First-principles data

At the rev-vdW-DF2 level, the loss of one Cl atom from adsorbed SiHCl₃ to the Si/Ti-terminated Ti₅Si₃(0001) surface, leaving SiHCl₂* and Cl* (remark: the saddle has no imaginary mode on a rigid slab; the program warned about an electronic state; the barrier may be too low, as DFT didn't follow the whole path; it probably has a faster way to split) shows a d_TS(Cl-Si), breaking bond of 2.46 Å, a q_ads(TS), net Bader charge of -1.29 e and a ZPE correction to the forward barrier of 0.00 eV.

At the rev-vdW-DF2 level, *SiClI → *SiI + *Cl on Mo₅Si₃(110) (Si-terminated) shows a d_TS(Cl-Si), breaking bond of 3.01 Å, a TS imaginary mode frequency with a frozen slab (absolute value) of 79 1/cm, a q_ads(TS), net Bader charge of -0.68 e and a ZPE correction to the forward barrier of -0.01 eV.

At the rev-vdW-DF2 level, the reaction SiCl4* → SiCl3* + Cl* on Si-terminated C54-TiSi2(111) precovered with 8.8 CH3 per nm² (1.36 nm² cell) (remark: the surface itself rearranges; may include a further rebuilding of the surface; the barrier may be too low, as DFT didn't follow the whole path) shows a d_TS(Cl-Si), breaking bond of 3.02 Å, a TS imaginary mode frequency with a frozen slab (absolute value) of 20 1/cm, a q_ads(TS), net Bader charge of -0.91 e and a ZPE correction to the forward barrier of -0.05 eV.

According to rev-vdW-DF2, SiCl₄* → SiCl₃* + Cl* on Ni-precovered, Si-terminated NiSi₂(111) (15.6 Ni/nm²) (lateral cell area: 1.15 nm²) (remark: DFT didn't follow the whole path) has a d_TS(Cl-Si), breaking bond of 2.69 Å, a TS imaginary mode frequency with a frozen slab (absolute value) of 49 1/cm, a q_ads(TS), net Bader charge of -0.88 e and a ZPE correction to the forward barrier of -0.04 eV.